Calculated properties

r2SCAN+rVV10, with independent particles predicts that the Mg-Ni-Hg compound Mg₃Ni₂Hg₂ in Cmmm has a k (film, λ = 365 nm) of 3.20 and a refractive index n of the film at 365 nm of 1.40.
r2SCAN+U predicts that magnesium cobalt oxide (Mg₂Co₃O₈) in P-1 has a G of 67 GPa and a tensile modulus of 178 GPa.
r²SCAN gives the (001) facet of gadolinium telluride (Gd₂Te₃) in Pnma a surface formation energy of 0.51 J m-2.
rev-vdW-DF2 predicts that CdGa₄Sb₄S in R3m has a crystal density of 5.26 g/cm3 and a formation energy ΔEcp relative to the most competing phases of 8 meV atom⁻¹.
r²SCAN gives B13C2 in R-3m an atomic volume of 7.4 A^3/atom.
r²SCAN gives chromium gallium carbide (Cr₃GaC₂) in P6₃/mmc a total magnetic moment per atom of 0.38 μB per atom.
Slack's formula on r2SCAN+U's elastic constants predicts that Li4CrSbO6 in C2 has a phonon thermal conductivity at room temperature (Slack model) of 12.33 W m-1 K-1.
r²SCAN predicts that calcium molybdenum nitride (Ca₃MoN₄) in Pmn2₁ has a crystal density of 3.46 g/cm3, a formation energy ΔEcp relative to the most competing phases of -70 meV atom⁻¹ and an E_coh of 5.09 eV per atom.